{"formula": "quartz (SiO2)", "sg": "P3221, No. 154", "case": "(V_O + Ge_Si) complex, charge -1, spin 1/2, about C1 symmetry, nucleus: O with 2 Si at 1.60 to 1.64 Å, 3.71 Å from the atom with the most spin", "xc": "HSE", "remark": "a lower, rearranged state exists", "isotropic ¹⁷O hyperfine coupling a [MHz]": -64.5, "axial ¹⁷O hyperfine coupling b (A∥ = a + 2b) [MHz]": -9.41, "quadrupole coupling eQVzz/h of ¹⁷O [MHz]": -4.71, "field-gradient asymmetry η": 0.39, "net spin on the atom (in its Voronoi cell) [electrons]": 0.062, "net s spin on the atom (in its PAW sphere) [electrons]": 0.007}
{"formula": "α-Al2O3", "sg": "R-3c, No. 167", "case": "N_i, charge 0, spin 1/2, about C1 symmetry, nucleus: O with 1 N at 1.31 Å and 1 Al at 1.72 Å, 1.31 Å from the atom with the most spin", "xc": "r²SCAN on HSE06 geometries", "remark": "in a test radical the isotropic part was over 25% off the all-electron value", "isotropic ¹⁷O hyperfine coupling a [MHz]": -56.2, "axial ¹⁷O hyperfine coupling b (A∥ = a + 2b) [MHz]": -67.0}
{"formula": "monoclinic HfO2", "sg": "P21/c", "case": "C on O's site next to Si on Hf's site, charge +1, spin 1/2, on the O site with 4 Hf at a mean 2.20 Å, about C1 symmetry, nucleus: O with 1 C at 1.44 Å and 3 Hf at 2.12 to 2.37 Å, 1.44 Å from the atom with the most spin", "xc": "r²SCAN on HSE06 geometries", "remark": "this charge is never the stable one; in a test radical the isotropic part was over 25% off the all-electron value", "isotropic ¹⁷O hyperfine coupling a [MHz]": -25.9, "axial ¹⁷O hyperfine coupling b (A∥ = a + 2b) [MHz]": -18.3}
{"formula": "monoclinic ZrO2", "case": "Si_Zr, charge -1, spin 1/2, about C1 symmetry, nucleus: O with 3 Zr at 2.08 to 2.14 Å, 2.83 Å from the atom with the most spin", "xc": "PBEsol on HSE06 geometries", "isotropic ¹⁷O hyperfine coupling a [MHz]": -36.3, "axial ¹⁷O hyperfine coupling b (A∥ = a + 2b) [MHz]": -3.56, "quadrupole coupling eQVzz/h of ¹⁷O [MHz]": 0.69, "net spin on the atom (in its Voronoi cell) [electrons]": 0.046}
{"formula": "HfZrO4", "sg": "Pc, No. 7", "case": "La_Hf, polar orthorhombic phase, Hf and Zr in alternate (001) planes, charge +1, spin 1, about C1 symmetry, nucleus: O with 2 Hf at 2.14 to 2.20 Å, 1 Zr at 2.28 Å and 1 O at 2.31 Å, with the most spin", "xc": "PBEsol on HSE06 geometries", "remark": "a lower, rearranged state exists; the defect's images may have set the spin's place", "isotropic ¹⁷O hyperfine coupling a [MHz]": -15.4, "axial ¹⁷O hyperfine coupling b (A∥ = a + 2b) [MHz]": -36.4, "quadrupole coupling eQVzz/h of ¹⁷O [MHz]": -6.56, "net spin on the atom (in its Voronoi cell) [electrons]": 0.473}
{"formula": "InGaZnO4", "sg": "P2/m, No. 10", "case": "(Zn_Ga + Zn_Ga) complex, Ga and Zn ordered in rows, charge +1, spin 3/2, about Cs symmetry, nucleus: O with 1 Ga at 1.92 Å and 2 Zn at 2.04 to 2.07 Å, 3.48 Å from the atom with the most spin, mean of 2 alike", "xc": "PBEsol on HSE06 geometries", "remark": "a mean over unlike nuclei or directions", "isotropic ¹⁷O hyperfine coupling a [MHz]": -5.45, "axial ¹⁷O hyperfine coupling b (A∥ = a + 2b) [MHz]": -12.6, "quadrupole coupling eQVzz/h of ¹⁷O [MHz]": -1.33, "net spin on the atom (in its Voronoi cell) [electrons]": 0.336}